Within PBE, Li6NBr3 (C2/m) is found to have a shortest distance from Li to another atom of 1.924 Å.